Nb4CoS8 in No. 194 was studied in r2SCAN meta-GGA, where its atomic volume equals 17.9 A^3/atom. Sc3MgC4 in Immm was studied in r2SCAN meta-GGA, where its atomic volume equals 12.1 A^3/atom. Within r²SCAN+U+rVV10, WFeLaCaO6 in No. 1 is found to have an atomic volume of 12.4 A^3/atom. Within r²SCAN+rVV10, Rb4TlSbCl12 in I41/amd (no spin) is found to have an atomic volume of 28.5 A^3/atom. OsAsSe in P21/c was studied in r2SCAN meta-GGA, where its atomic volume equals 18.0 A^3/atom. Within r2SCAN meta-GGA, pyrochlore Ir2Nd2O7 is found to have an atomic volume of 12.8 A^3/atom. Within r2SCAN meta-GGA, AlMo3V4 in No. 123 is found to have an atomic volume of 14.3 A^3/atom. Within r²SCAN+rVV10, Re5Ta6Ti in No. 65 is found to have an atomic volume of 16.1 A^3/atom.